Compound	Symmetry	System	Method	Remark	Energy to exchange two nearby atoms [eV]
InPtSr	Pnma, No. 62	In–Pt antisite pair, charge: 0	DFT-r2SCAN	-	1.60
AuCu3-type ScIn3	Pm-3m	In and Sc on each other's sites, charge: 0	DFT-r2SCAN	-	1.68
RhAgF6	P-1, No. 2	Ag–Rh antisite pair, charge: 0	DFT-r2SCAN	-	1.65
AlCr2TiC2	P6_3/mmc, No. 194	Cr–Ti antisite pair, charge: 0	DFT-r2SCAN	-	1.17
y-Y2Si2O7	-	Si–Y antisite pair, charge: 0	DFT-r2SCAN	ends as another defect, in which an exchanged atom lies far from the site that it was given	5.10
Nb3Sb	Pm-3n	Nb and Sb on each other's sites, charge: 0	DFT-r2SCAN	-	2.92
Ga3PdSr	Cmcm, No. 63	Ga–Pd antisite pair, charge: 0	DFT-r2SCAN	-	0.53
Co5YSi3	P6_3/m, No. 176	Co–Si antisite pair, charge: 0	DFT-r2SCAN	ends as another defect, in which an exchanged atom lies far from the site that it was given	0.76